At the DFT-r2SCAN level, an O atom (bonded to 2 In and 2 Zn; 2.92 Å from the defect) at an O vacancy holding two H (charge +2; as one H on metal and a hydroxyl; the missing O was bonded to 3 In and 1 Zn; nearest metals Zn at 1.7 Å, In at 2.2 Å, In at 2.3 Å, In at 2.5 Å and Zn at 3.0 Å) in amorphous InGaZnO4 (remark: not checked against measurements; a learned potential made the glass; without the cell's charged background, about 0.2 eV higher per unit of positive charge; with the core hole its sign may differ) shows an initial-state O 1s binding-energy shift (relative to its element's mean in the defect-free film) of 0.48 eV and an initial-state O 1s binding-energy shift (relative to the same atom without the defect) of 0.03 eV.